Simulation summary

an isolated pair of neutral Al and Xe atoms, lowest electronic state found
functional: scalar-relativistic r²SCAN
energy separation of the two lowest-lying electronic configurations found at an internuclear distance of 1.2 Å: 0.56 eV
energy separation of the two lowest-lying electronic configurations found at an internuclear distance of 1.3 Å: 0.77 eV
energy separation of the two lowest-lying electronic configurations found at an internuclear distance of 1.4 Å: 0.91 eV
energy separation of the two lowest-lying electronic configurations found at an internuclear distance of 1.5 Å: 0.98 eV
energy separation of the two lowest-lying electronic configurations found at an internuclear distance of 3 Å: 0.84 eV
energy separation of the two lowest-lying electronic configurations found at an internuclear distance of 3.25 Å: 0.55 eV

InGaZnO4 in the amorphous phase, O atom (bonded to 2 In and 1 Ga; 3.15 Å from the defect) at an O vacancy (charge 0; the missing O was bonded to 2 In and 1 Ga; nearest metals In at 1.4 Å, Ga at 1.7 Å, In at 2.2 Å, Ga at 3.7 Å and Ga at 3.7 Å)
functional: HSE06 on r²SCAN geometries
remark: such values missed their lab check; a learned potential made the glass
¹⁷O quadrupolar coupling constant C_Q: 2.65 MHz

isolated slab with 5 metal-atom layers built from bulk P21/c ZrO2 in the (111) orientation, 49 Å² surface cell, 6 H2O added to each of the top and bottom faces
functional: r²SCAN+rVV10
remark: not checked against measurements
mean bond distance from surface OH to its 2 neighbouring cations: 2.14 Å
average Bader charge of surface OH bonded to 2 cations: -0.69 e
avg. Bader charge of surface H2O (no cation bonds): 0.00 e
average M–H2O bond length for surface H2O coordinated to 1 cation: 2.33 Å
mean Bader charge qB of surface H2O ligands bound to 1 metal centre: -0.01 e

β-Si3N4, migration of the phosphorus interstitial, path: the lowest for long-range travel along one line, charge +1
functional: r2SCAN
remark: a rival form or path lies close; a doubtful electronic state; not checked against measurements
Em(ΔV/V0 = -1.5%, hydrostatic strain): 0.205 eV
Em(ΔV/V0 = +1.5%, hydrostatic strain): 0.216 eV
hopping barrier for (001) biaxial strain of +2%: 0.182 eV
lowest migration barrier over all orientations with uniaxial stress along [100] giving +1% strain: 0.207 eV

amorphous HfO2 with 6.7×10¹⁴ OH/cm², reaction [C6H6N]* + HfI4 → I* + [C6H6N]HfI3 at a full inhibitor layer of aniline (bound by aniline + OH* → C6H6N* + H2O; 4.2 per nm²), less one molecule per cell,, simulation cell cross-section 1.19 nm²
functional: rev-vdW-DF2//r²SCAN+rVV10
remark: not checked against measurements; one patch of a glass that a learned potential made
overall reaction energy, separated reactants to separated products: 0.14 eV

electron attachment to an isolated W(OH)4 molecule with dissociation into neutral W(OH)3 and the OH⁻ anion
functional: CCSD(T)//ωB97X-D3(BJ)
remark: not checked against measurements; a ground state's spin is unsure
0 K thermochemical threshold energy: 2.64 eV

cubic ZrN (space group Fm-3m), randomly distributed substitutional O on N sites, concentration 12% on the nitrogen sublattice, 5.8 per 100 sites overall, frozen ions, orientationally averaged
functional: r²SCAN + Kubo-Greenwood on PBEsol geometries
remark: not checked against measurements
ρ0: 13.5 μΩ·cm
concentration-normalised residual resistivity of the defects: 2.3 μΩ cm per % of sites

surface reaction Al(CH3CH(CH2)CH3)2Br(ads) → Al(CH3CH(CH2)CH3)Br(ads) + CH3CH(CH2)CH3(ads) on Al3Sc(111) with mixed Al/Sc termination
functional: RPBE//rev-vdW-DF2
Ea from the adsorbed reactant: 0.68 eV
ETS − E(gas-phase reactant): 0.38 eV

Ru(0001) slab with H adatoms in threefold fcc sites at full monolayer coverage, surface Ru atom (bonded to 3 H and 9 Ru, and to I of the adsorbate; 0.1 Å above the adsorbate-free surface's top heavy atom; one of 3 alike) beside reacted SiI4 (split into I3Si (on Ru) and I (on Ru)), adsorbed at an areal density of 0.99/nm²
functional: r²SCAN+rVV10
remark: other products may be lower
shortest Ru–H bond: 1.86 Å
length of the longest ruthenium–hydrogen bond: 1.87 Å
shortest Ru-Ru bond distance: 2.65 Å
maximum bond distance r_max(Ru–Ru): 2.75 Å
Ru(surface)-I(adsorbate) bond distance: 2.76 Å

epitaxial two-monolayer Ti film constrained to the in-plane lattice of its Ta(110) substrate
functional: PBEsol
remark: the added element's arrangement is assumed
work function φ: 4.32 eV

polar orthorhombic (Pca21) HfO2 with Lu on 6.25% of the cation sites and compensating vacancies on 1.56% of the O sites, zero stress, one Hf30Lu2O63 special quasirandom structure (SQS)
functional: LDA
remark: not checked against measurements
ε∞ (mean): 5.10

NaCl (space group Fm-3m), cleavage on the (100) plane, cut between atomic planes 2.80 Å apart, with Na and Cl outermost on both sides
functional: r2SCAN
remark: on a k-mesh that may miss the band edges
computed band gap at a rigid opening of 1.4 Å: 5.55 eV
computed band gap at a rigid opening of 1.9 Å: 5.47 eV
computed band gap at a rigid opening of 2.6 Å: 5.45 eV
computed band gap at a rigid opening of 3.6 Å: 5.55 eV

TiSi2 (space group Fddd), C54 structure, axes b < a < c, in tension along [011], other stresses relaxed
functional: RPBE
remark: past the first instability in r2SCAN
tensile stress (true) at 12.5% extension: 23.1 GPa
tensile stress (true) at 15% extension: 24.4 GPa
tensile stress (true) at 17.5% extension: 24.9 GPa
tensile stress (true) at 20% extension: 24.3 GPa

In-Zn-O in the amorphous phase (In:Zn at. ratio 1:3), O atom (bonded to 4 Zn; 3.63 Å from the defect) at interstitial H (charge -1; as a hydroxyl; nearest metals Zn at 2.4 Å, Zn at 2.4 Å, In at 2.5 Å, In at 2.6 Å and Zn at 3.4 Å)
functional: r2SCAN
remark: not checked against measurements; a learned potential made the glass; it may ionize in a larger cell; metals trap two of the electrons, and in HSE06 such forms are almost never as stable as charge +1; without the cell's charged background, about 0.2 eV higher per unit of positive charge; with the core hole its sign may differ
initial-state ΔBE(O 1s) vs. the O mean in the defect-free film: 0.03 eV
initial-state chemical shift of the O 1s XPS binding energy from the same atom's defect-free value: -0.20 eV

In-doped Si3Ge (P-4m2, 0.694% of Si sites substituted, 2.5×10²⁰ cm⁻³), ordered alloy, periodic array of neutral dopants, site beside 2 Si and 2 Ge, at the undoped r2SCAN lattice, site symmetry mm2
functional: r2SCAN
remark: not checked against measurements; another form is close in energy, and other methods may prefer it
Δc/c upon cell relaxation: 0.162 %
relative linear expansion perpendicular to c expected on cell optimization: 0.067 %
linear lattice strain per unit dopant concentration: 3.92 Å^3
computed strain-only band gap change ΔEg on doping: 0.002 eV

the aqueous cleavage of the Ta-O bond of TaO(OH)2-OTaO(OH)2 (a cluster model of Ta2O5) by acid hydrolysis with H3O⁺, 6 further explicit waters, etchant at 1 mol/L, hydrolysis
functional: ωB97M-V/C-PCM//B3LYP-D4
remark: this method missed its lab check; includes the metal's uptake of water; the metal may hold too few waters; forms with a further bridge, which can be much lower, were left out
Gibbs free energy of the reactant complex relative to the separated reactants at 25 °C: -160.5 kJ/mol
Gibbs free energy of activation for Ta–O bond cleavage at 25 °C relative to the separated reactants: -29.6 kJ/mol
ΔGPC relative to isolated reactants (T = 25 °C): -86.7 kJ/mol

hexagonal AlN (space group P63mc), wurtzite phase, strained uniaxially along the (0001) normal, zero transverse strain
functional: r2SCAN
volume change at 16.5% tensile strain: 16.5 %
volume change at 18% tensile strain: 18.0 %

precursor complex in the gas-phase ligand metathesis of PtF6 with AlH3 giving PtHF5 and AlH2F, on the triplet surface
functional: ωB97X-D3(BJ)
r(Al–F) for the bond made in the reaction: 1.84 Å
Mayer bond index of the Al-F bond that the reaction creates: 0.61

Heusler ScNi2Sn, geometry optimized at the r²SCAN level
functional: LAK
resistivity–mean free path product, constant-λ approximation: 13.5 ×10⁻¹⁶ Ω m²

diamond-cubic Ge (space group Fd-3m), Ti on Ge's site, net spin 1 μB at charge -1 and 2 μB at charge -2, in a metastable form at charge -1
functional: r2SCAN
remark: it has rearranged away from the named sites; a lower state was found; one charge would lose its carrier to a band; the carrier changes its orbital on the way; this level is far from its measurements; such barriers missed their lab check, and real ones can be far lower
Marcus barrier height for electron trapping at the defect with charge -1: 0.39 eV
Eb (Marcus), hole capture, q = -2: 1.98 eV

reaction MoOF4(g) + 2/9 (CH3)3CNH2(g) → Mo(s) + 7/9 CF2O(g) + 1/9 CO2(g) + 1/9 N2(g) + 22/9 HF(g)
functional: ωB97M-V with measured sublimation enthalpies
remark: this method missed its lab check
heat of reaction at 298 K (ΔH): 1.36 eV

reaction [MoO2F2(H2O)2](aq) ⇌ [MoO2F2(OH)]⁻(aq) + H2O + H⁺(aq)
functional: ωB97M-V/SMD//B3LYP-D4 with no outer waters and a literature proton hydration energy
remark: this method missed its lab check; the method's mean absolute error on like measurements is 4.1 log units
acid dissociation constant (pKa) at 25 °C: 0.0
standard reaction Gibbs energy at 25 °C: 0.0 kJ/mol

initially bare Al(111), after adsorbing 21.8 F per nm², 0.83 nm² cell
functional: r²SCAN+rVV10
remark: a rebuilt layer, which a real surface needn't reach; from a provisional projection
mean ICOHP per F–Al bond, added F with 2 Al neighbours: -4.99 eV
average covalent bond order ICOBI between F and Al for newly added F bonded to 2 Al: 0.37

the gas-phase dissociative ionization e⁻ + AlCl(NHMe) → AlCl⁺ + NHMe + 2 e⁻
functional: ωB97M-V//ωB97X-D3(BJ)
remark: not checked against measurements
0 K thermochemical threshold energy: 11.26 eV

the gas-phase dissociative ionization e⁻ + HfCl4(OH2) → HfCl3(OH2) + Cl⁺ + 2 e⁻
functional: PBE0-D3(BJ)//ωB97X-D3(BJ)
remark: not checked against measurements
0 K thermochemical threshold energy: 18.07 eV

gas-phase reaction Ti(C5Me5)(OMe)3 + H2 → TiH(OMe)3 + C5Me5H
functional: transition-state theory on PBE0-D3(BJ)
remark: not checked against measurements
log10(k′/s⁻¹), with k′ the pseudo-first-order rate constant at 100 Pa co-reactant and 200 °C: -20.4
log10(k′/s⁻¹), with k′ the pseudo-first-order rate constant at 100 Pa co-reactant and 300 °C: -16.3
log10(k′/s⁻¹), with k′ the pseudo-first-order rate constant at 100 Pa co-reactant and 400 °C: -13.4

Ta_Ti at the 180° domain wall parallel to (100) in the tetragonal phase of BaTiO3, coherently strained on SrTiO3, defect in the +1 charge state at (0.5, 0.5, 0.5) of the non-polar reference cell, areal defect density on the wall 1/65 Å⁻², flat-wall migration
functional: LDA on r²SCAN+rVV10 geometries
remark: not checked against measurements; may not be converged with the cell's length
total barrier to moving the same area of domain wall with no defect present: 0.350 eV

clean α-Al2O3(0001) surface, ordered monolayer of the amine C18H39N (R-NH2 → RNH2*, R = octadecyl)
functional: optB88-vdW on rev-vdW-DF2 geometries
remark: this kind of calculation missed its lab check
coverage Γ of lowest E per molecule (tested at 2.56, 3.41 and 5.11): 2.56 molecules/nm²

the aqueous cleavage of the In-N bond of In(OH)F(H2O)-NHIn(OH)2(H2O) (a cluster model of InN) by acid hydrolysis with H3O⁺, 3 further explicit waters, etchant at 1 mol/L, hydrolysis
functional: LC-ωPBE-D3(BJ)/SMD//B3LYP-D4
remark: this method missed its lab check; includes the metal's uptake of water; the metal may hold too few waters; forms with a further bridge, which can be much lower, were left out
Gibbs free energy of the reactant complex relative to the separated reactants at 25 °C: -58.8 kJ/mol
Gibbs energy of the transition state relative to the separated reactants (In-N breaks and 2 H transfers, 25 °C): 17.0 kJ/mol
ΔGPC relative to isolated reactants (T = 25 °C): -53.8 kJ/mol

α-cristobalite SiO2(101) with 4.9 single silanols per nm², reaction Hf-O-H* + LaCp3 → Hf-O-La(C5H5)2* + CpH (next cycle's ligand exchange; following O-H* + HfCl4 → O-HfCl3* + HCl and then O-HfCl3* + H2O → O-HfCl2(OH)* + HCl and then O-HfCl2(OH)* + H2O → O-HfCl(OH)2* + HCl and then O-HfCl(OH)2* + H2O → O-Hf(OH)3* + HCl; the grafted Hf is bonded to one O and one OH of the surface), 1.63 nm² cell
functional: rev-vdW-DF2//r²SCAN+rVV10
remark: r2SCAN+rVV10 missed its lab check on barriers
activation barrier relative to the adsorbed state: 0.59 eV
ETS − E(separated reactants): -0.69 eV
reverse barrier height with respect to the products in their adsorbed state: 0.54 eV
max(Ej − Ei) over all states i and later states j of the reaction path, including the desorbed state: 1.01 eV

calcium-substituted bulk Al0.75Sc0.25N in the graphite-like hexagonal phase (sheets held planar, 18.8% of cations substituted, compensated by removing 6.25% of the nitrogen), zero stress, one Al27Sc12Ca9N45 special quasirandom structure (SQS)
functional: r²SCAN+rVV10
remark: not checked against measurements
lattice parameter a: 3.546 Å
unit-cell dimension along the c axis: 4.374 Å

F-terminated Si(111) (one F per surface Si atom), recoil ejection of SiF from the surface, whole SiF group kicked along the outward surface normal, 3 Si–Si bonds to the surface, group's Si atom 1.61 Å below the topmost atom, 1.15 nm² cell, 0 K
functional: PBEsol on r²SCAN geometries
remark: the same calculation in r2SCAN missed its lab check on differences between elements' cohesive energies
frozen-geometry removal energy E_rem of neutral SiF: 5.89 eV